Calculated properties

compound; symmetry; case; method; surface energy γ [J/m²]
V₃Re; Fm3̄m; (210) surface; r²SCAN; 3.34
La₂Te₅; Cmcm; (010) surface; r²SCAN+rVV10; 0.18